Within PBEsol+U, Cu3VSe4 (No. 215) is found to have a lowest optical phonon at the zone centre (negative if imaginary) of 64.01 cm⁻¹.
Within DFT (PBEsol), LaYS3 (No. 156) (+1% uniaxial strain along [11-20], other dimensions held) is found to have a mean distance to the nearest neighbour of 2.767 Å, a shortest distance from Y to its first shell of neighbours of 2.672 Å and a longest distance from Y to its first shell of neighbours of 2.673 Å.
Within PBE+U, CuNiGaF6 (No. 150) is found to have a lattice constant a of 8.897 Å and a lattice constant c of 4.746 Å.
Within DFT (r2SCAN), cubic In2Ge2O7 (at 4.5 GPa) is found to have a calculated smallest direct gap of 2.261 eV. Experimentally, In2Ge2O7 (C2/m) at ambient pressure has a band gap of 4.43 eV.